DFT results

[G₀W₀@r2SCAN (with r2SCAN's spin-orbit coupling added)] In2TeSe4 [I4/m]: calculated least direct gap by G0W0 with spin-orbit coupling = 2.43 eV, calculated excess of the least direct gap over the band gap by G0W0 with spin-orbit coupling = 0.18 eV